With r²SCAN+D3(BJ), we obtain for Ga2IBr [No. 12] (remark: doubtful) a me* of 0.17 m₀.
With PET-MAD-S 1.6 (machine-learned potential), we obtain for AgBa2As [No. 225] a bulk modulus B0 of 35 GPa.